| Formula | Symmetry | Case | Method | Density of states within about 0.4 eV of the Fermi level [states/eV per atom] |
|---|---|---|---|---|
| scandium gold oxide (Sc$_3$AuO) | I4/mcm | neutral O vacancy (VO), 30-atom cell | PBEsol | 0.536 |
| PtCu$_3$ intermetallic | R-3m | Zn dopant on a Cu site (ZnCu) (site 2 of 4), 16.7% Zn | OFR2 | 0.363 |